Computed values

Q: What does DFT-PBEsol give for Sr2Ga2Al2TeS7 [Cm] (+2.4% uniaxial strain along [100])?
A: The static dielectric constant is 10.2.

Task: estimate the DFT-PBEsol result for InS [Pnnm] ((100)-plane biaxial strain: -0.5%).
Answer: static dielectric constant 18.0

Q: What does DFT-PBEsol give for LiNO₄Zn [I4̄]?
A: The static dielectric constant is 7.1.

Q: What does DFT-PBEsol give for Ag₂S₃Si [Cmc2₁]?
A: The static dielectric constant is 10.0.

Q: What does DFT-PBEsol give for AgAlBr₆Rb₂ [Fm3̄m] (remark: doubtful)?
A: The static dielectric constant is 12.6.

Q: What does DFT-PBEsol give for NaLiAl2Te4 [I-4]?
A: The static dielectric constant is 8.5.

Q: What does DFT-PBEsol give for Hf₂KN₃ [P3̄m1]?
A: The static dielectric constant is 31.3.

Task: estimate the DFT-r2SCAN result for O₆SeSnZn [P312].
Answer: static dielectric constant 15.8

Task: estimate the DFT-PBEsol result for AlGaHgSeTe₃ [P1] (remark: doubtful).
Answer: static dielectric constant 14.3

Q: What does DFT-PBEsol give for Be₄MgS₂Se₃ [Imm2]?
A: The static dielectric constant is 8.2.

Q: What does DFT-r2SCAN give for BaFNaS [P4/nmm] (ε_[001] = +2.4%, uniaxial)?
A: The static dielectric constant is 11.0.

Task: estimate the DFT-r2SCAN result for AgLiO₄Sr₂ [P4/mmm] (remark: doubtful).
Answer: static dielectric constant 13.6

Q: What does PBEsol+D3(BJ) give for wurtzite ZnSe [P63mc] (-4.5% biaxial strain in the (10-10) plane, other dimensions held)?
A: The static dielectric constant is 8.9.
Measurements on unstrained ZnSe (zincblende, F-43m) find a static permittivity of 9.2.

Task: estimate the DFT-PBEsol result for AgAlSe₄Si [I4̄] (+2% strain along [001], no Poisson relaxation).
Answer: static dielectric constant 9.8

Q: What does DFT-r2SCAN give for AlGaNb₂O₈ [Cm]?
A: The static dielectric constant is 13.7.

Task: estimate the DFT-PBEsol result for cubic Br₆Cs₂Hf.
Answer: static dielectric constant 7.2